We ran r2SCAN+rVV10//rev-vdW-DF2 on H₂O₂ on Rh(111) in the presence of preadsorbed acac (1.9 ligands/nm²) (1.57 nm² cell, acac: acetylacetonate) (remark: the same calculation in rev-vdW-DF2 missed its lab check on clean surfaces; an adsorbed state may be short-lived; the slab's lower magnetic state isn't used) and found that its adsorption energy (negative if bound) is -1.03 eV. When the gas-phase metathesis reaction Cu(C5H7O2)2 + SiCl₄ ⟶ Cu(C5H7O2)Cl + SiCl₃OC(CH₃)(CHC(CH₃)(O)) (acac: acetylacetonate) is calculated with r2SCAN-D4//ωB97X-D3(BJ) (remark: not checked against measurements), the transition-state enthalpy at 298 K (relative to the separated reactants, doublet path, step 1 of 2) is 48.3 kJ/mol. We ran TASK on a C vacancy with added 3 H near the interface of nitrided SiO2 on the polar faces of 4H-SiC (3.8 Å into the 4H-SiC from interface 1, the Si face, (0001), of 4H-SiC against nitrided SiO2) (remark: one site in one model; a metastable level in HSE06; the same calculation in HSE06 missed its lab check) and found that its transition level above valence band of 4H-SiC (+3/+2) is 0.86 eV. We ran r2SCAN on HSE06 geometries on the S_O-Ba_Hf complex in m-hafnia (net charge -1, electron spin 1/2, host O site with 3 bonds to Hf averaging 2.08 Å, symmetry close to C1) (remark: this charge is never the stable one) and found that its net spin on all the Ba atoms is 0.03 electrons, its net spin on all the Hf atoms is 0.00 electrons, its net spin on all the O atoms is 0.42 electrons and its net spin on all the S atoms is 0.55 electrons. When gaseous Ru(chd)(CO)2 (name: dicarbonyl(1,3-cyclohexadiene)ruthenium) is calculated with G0W0@ωB97X-D3(BJ)//ωB97X-D3(BJ) (remark: not checked against measurements), the binding energy of occupied level 13 (counted from the highest, with levels of like energy grouped) is 15.8 eV, the binding energy of occupied level 14 (counted from the highest, with levels of like energy grouped) is 16.6 eV, the binding energy of occupied level 15 (counted from the highest, with levels of like energy grouped) is 17.3 eV, the binding energy of occupied level 16 (counted from the highest, with levels of like energy grouped) is 18.4 eV, the binding energy of occupied level 17 (counted from the highest, with levels of like energy grouped) is 19.9 eV and the binding energy of occupied level 18 (counted from the highest, with levels of like energy grouped) is 23.3 eV. When the etch step (*Ge)2(*GeH)Si(OH) + HF(g) → (*Ge)(*GeH)SiF(OH) + *GeH (HF breaking the Si-Ge back bond) on Si₀.₅Ge₀.₅(100) fully covered by OH–Si–Ge–H dimers, with the adsorbates on alternating sides of the row (reacting Si: initial d(Si-O) = 1.66 Å, d(Si-Ge) = 2.38, 2.39, 2.46 Å, 2.38 Å bond broken, 1.22 nm² supercell) is calculated with RPBE//r2SCAN+rVV10 (remark: not checked against measurements; one random arrangement of the alloy), the adsorption energy before reaction (negative if bound) is -0.35 eV, the reaction energy (from the separated reactants to the product) is -0.15 eV and the reaction energy (from the separated reactants to the product, at the best site found) is -0.36 eV. When an O atom (in CO; bonded to C) of the adsorbed product of the step W(CO)6 → W(CO)5* + CO* on clean Al(111) (coverage 0.91 × 10¹⁴ cm⁻²) is calculated with RPBE ΔSCF on r2SCAN+rVV10 geometries (remark: its lab check passed, but had no case like this; the product may have lower forms), the core-level O 1s binding energy (from the Fermi level, calibrated to one measured line) is 532.58 eV. When gaseous PH2(SMe) (name: (methanethiolato)phosphine) is calculated with binary-encounter-Bethe (BEB) theory on G0W0 levels//ωB97X-D3(BJ) (remark: not checked against measurements), the electron energy at the peak of the ionization cross section is 62 eV. When the reaction in which HCl cleaves the Zr–N bond of ZrF₃-NH₂, a model fragment of an oxidised zirconium nitride surface, in an aqueous medium (3 additional explicit water molecules, 1 M preassociated etchant, incoming ligand binds to the metal first) is calculated with ωB97M-V/SMD//B3LYP-D4 (remark: this method missed its lab check; includes the metal's uptake of water; the metal may hold too few waters), the Gibbs energy of the reactant complex relative to the separated reactants (25 °C) is -172.6 kJ/mol, the Gibbs energy of the first transition state relative to the separated reactants (Zr-Cl forms, 25 °C) is -144.2 kJ/mol, the Gibbs energy of the intermediate relative to the separated reactants (with the bond whole and a new group other than water on the metal, 25 °C) is -166.4 kJ/mol, the Gibbs energy of the second transition state relative to the separated reactants (Zr-N breaks and H transfer, 25 °C) is -126.9 kJ/mol and the Gibbs energy of the product complex relative to the separated reactants (25 °C) is -181.5 kJ/mol. When the Se_Si-N_Si complex in diamond cubic silicon (charge 0, spin 1/2, about C3v symmetry, nucleus: Si with 4 Si at 2.36 Å, 5.88 Å from the atom with the most spin, mean of 6 alike) is calculated with DFT-HSE06 (remark: the cell is far too small for this state; sensitive to the k-mesh; the isotropic part lacks core polarization), the isotropic ²⁹Si hyperfine coupling a is -15.7 MHz and the axial ²⁹Si hyperfine coupling b (A∥ = a + 2b) is -0.40 MHz. We ran optB86b-vdW on r2SCAN geometries on vacancy-mediated Y diffusion in vanadium aluminum carbide (P6₃/mmc) (on the Al sublattice, in a pair with one Al vacancy) (remark: the same calculation in r2SCAN missed its lab check; an upper bound) and found that its activation energy of diffusion at a fixed vacancy concentration is 0.47 eV. When the band of the bend of OH bonded to Si (mixed with the Si-O stretch of OH bonded to Si; motion of the slab's own bonds; 5 modes per cell) at the reacting site after the step Sn-O-H* + HfCl4 → Sn-O-HfCl3* + HCl (earlier: SnCl4 binds at O-H and loses Cl as HCl, then H2O replaces the grafted group's Cl with OH, releasing HCl (three times)) on α-cristobalite SiO₂(101) with a single-silanol density of 4.9 nm⁻² (lateral cell size 1.6 nm²) is calculated with r2SCAN+rVV10 (remark: such values missed their lab check in r2SCAN+rVV10; the product may have lower forms), the harmonic wavenumber of the band's lowest mode is 863 cm-1, the harmonic wavenumber of the band's highest mode is 915 cm-1, the harmonic wavenumber (as seen by a field normal to the surface) is 896 cm-1 and the harmonic wavenumber (as seen by a field parallel to the surface) is 887 cm-1.